monoclinic Ni2PI in Cm, (010) slab, 7.4 Å thick by LDA => vacuum work function 5.1 eV
TiS2 in P-3m1, sheet, 3 layers by RPBE => vacuum work function 5.7 eV
yttrium(III) selenide (Y2Se3), neutral missing Y atom in a sheet, 35-atom supercell by vdW-DF-C09 (remark: doubtful) => vacuum work function 6.5 eV
orthorhombic PtNiSi2 in Pmc2_1, (010) slab, 11.5 Å thick by GGA-PBE => vacuum work function 4.8 eV
cubic palladium ditelluride (PdTe2) in Pa-3, (111) slab, 3.8 Å thick by r²SCAN (remark: doubtful) => vacuum work function 4.9 eV
B2 cobalt aluminide, (110) slab, 10.0 Å thick by r²SCAN => vacuum work function 4.9 eV
MoWN2 in P-6m2, (11-20) surface, 4.3 Å film by GGA-PBEsol => vacuum work function 4.3 eV
orthorhombic La2Co3 in Cmce, (110) slab, 6.4 Å thick by GGA-PBEsol => vacuum work function 3.1 eV
hexagonal AuAg3 in P6_3/mmc, (0001) slab, 4.7 Å thick by RPBE => vacuum work function 4.6 eV
NaPb3 in Pm-3m, (111) surface, 8.4 Å film by revPBE+D3(BJ) => vacuum work function 3.7 eV
C54-titanium disilicide, (001) slab, 8.5 Å thick by GGA-PBEsol => vacuum work function 3.8 eV [experimental value: TiSi2 (Fddd): work function = 4 eV]
orthorhombic Fe3Co in Immm, (010) slab, 4.0 Å thick by GGA-PBEsol => vacuum work function 4.8 eV
L11 NiCu in R-3m, (10-10) surface, 5.7 Å film by LDA => vacuum work function 5.1 eV
TiRuSi in Pnma, (001) surface, 14.5 Å film by r²SCAN => vacuum work function 3.6 eV
CaF2-type nickel disilicide, (111) slab, 12.4 Å thick by GGA-PBE => vacuum work function 4.6 eV [experimental value: NiSi2 (Fm-3m): work function = 5.03 eV]
δ′-niobium nitride in P6_3/mmc, (10-10) slab, 7.7 Å thick by GGA-PBE => vacuum work function 3.5 eV [experimental value: NbN (phase not stated): work function = 3.92 eV]